{"formula": "orthorhombic TbZn3(0 0 1)", "sg": "#62", "case": "terminated by Tb over Zn", "xc": "r²SCAN", "E_vac − EF [eV]": 3.23}